Computed values

Task: estimate the r2SCAN with a full core hole result for an O atom (of a hydroxyl; neighbours Zn at 1.94 Å (which has 4 O), In at 2.15 Å (5 O), In at 2.30 Å (5 O); H at 1.016 Å; 1.02 Å from the defect) at interstitial H (charge +1; as a hydroxyl; nearest metals In at 2.5 Å, Ga at 2.5 Å, Zn at 2.5 Å, In at 2.5 Å and In at 3.0 Å) in amorphous-phase InGaZnO$_{4}$ (1 eV line broadening, absolute energy scale set by the measured peak of ZnO) (remark: not checked against measurements; a learned potential made the glass).
Answer: peak cross-section of the O K-edge absorption (1st of 2 peaks) 1.06 Mb and peak cross-section of the O K-edge absorption (2nd of 2 peaks) 1.17 Mb